## gold(I) chloride (AuCl) (P6$_{3}$mc)
PBEsol results
crystallographic density D$_{x}$: 8.841 g/cm³
length of lattice vector a: 3.504 angstrom
length of lattice vector c: 8.211 angstrom
average nearest-neighbor distance at the 4-coordinate Au site: 2.600 angstrom
lab value: AuCl (I41/amd): density 7.57 g/cm³